First-principles data

interstitial H atom close to the interface between SiO$_{2}$ and Si(001) (model no. 3), d = 0.5 Å from interface 1 into a-SiO$_{2}$, bonding: 1 Si (q = +1), 1 Si (q = -1) / TASK (remark: one site in one model; one charge is only metastable; the same calculation in HSE06 missed its lab check) / transition level above valence band of Si (+1/-1): 1.09 eV
a Si dangling bond (backed by two Si and one O) with P in place of the Si near the interface of La-doped HfO2/SiO2 on Si(001), 0.4 Å into the Si from interface 4, the lower (001) face of Si against SiO2 / r2SCAN meta-GGA (remark: one site in one model; one charge is only metastable; the same calculation in HSE06 missed its lab check) / transition level above valence band of Si (0/-2): 1.56 eV